{"compound": "MgZnO2", "space_group": "R3m", "system": "biaxially strained by -0.8% in the (0001) plane", "method": "DFT-PBEsol", "ε(0)": 7.5}